Computed values

Crystal  Space group  Theory  Elongation of the Wulff shape  Equilibrium morphology flatness  Dominant facet family's share of the equilibrium crystal shape (ECS) area [%]  Wulff-shape surface energy Σγ_hkl A_hkl/ΣA_hkl [J/m²]  Nanoparticle formation energy (size 5 nm) [eV per atom]  Sphericity of the Wulff shape
CdIn₂SiAs₄  I4̄2m  r²SCAN+rVV10  1  1.03  63  0.741  -0.114  0.92